First-principles data

Calculations on isolated Ca atom on defective free-standing ML 1T-SnS₂ (one V_S, upper S sublayer) (where it lands from above, in a periodic sheet of 47 atoms) with r2SCAN+rVV10 yield an absolute HOMO level on the vacuum scale, atom side of -5.37 eV and an E_LUMO vs. vacuum level on the side with the atom of -4.37 eV.

Calculations on one Hf atom on free-standing monolayer 1H-MoTe2 with one Te vacancy in the upper face (where it lands from above, in a periodic sheet of 62 atoms) with r2SCAN+rVV10 yield an absolute HOMO level on the vacuum scale, atom side of -4.76 eV and an E_LUMO vs. vacuum level on the side with the atom of -3.74 eV.

Calculations on 1H-MoTe₂ monolayer, free-standing, with one top-side Te point vacancy and one Y atom (where it lands from above, in a periodic sheet of 62 atoms) with r2SCAN+rVV10 yield an absolute HOMO level on the vacuum scale, atom side of -4.47 eV and an E_LUMO vs. vacuum level on the side with the atom of -3.94 eV.

With HSE06+rVV10 on r2SCAN+rVV10 geometries, we obtain for single Pd atom on suspended 1H-MoS₂ monolayer with a nearest opposite-face pair of S vacancies at 4% biaxial tension (where it lands, in a periodic sheet of 79 atoms) an absolute HOMO level on the vacuum scale, atom side of -6.01 eV and an E_LUMO vs. vacuum level on the side with the atom of -4.90 eV.